First-principles data

the gas-phase reaction MoCp2 + SiF(OH)(OSiH3)2 → MoH(OSiF(OSiH3)2)Cp2, second reactant: a molecular model of a silanol beside a fluoride; surface modeled: silica by ωB97X-D3(BJ) => Mo partial charge in the first reactant (Hirshfeld scheme) 0.36 e, d(H–O) of the reacting bond in the second reactant 0.96 Å, Mayer bond order in reactant 2 of the H–O bond involved in the reaction 0.93